{"compound": "NbRu", "space_group": "No. 65", "method": "DFT (PBEsol)", "E_form [eV per atom]": -0.1}